Q: What does DFT-PBEsol give for orthorhombic TiCuAl4 (Cmme, #67)?
A: The volume per atom is 15.9 Å3/atom.

Task: estimate the DFT-r2SCAN result for cubic perovskite PbHfO3.
Answer: m_e* 0.29 mₑ